Simulation summary

## ordinary Ge-Ge bond with one extra N, near the interface of GeO₂ with Ge(001), 1.1 Å deep in Ge, measured from interface 1
r2SCAN results
remark: one site in one model; the defect moves or rebonds away from this site; a nearby site is lower; a lower state of another sort isn't counted; includes a wider rearrangement of the stack; the same calculation in HSE06 missed its lab check
transition level above valence band of Ge (+1/-1): 0.18 eV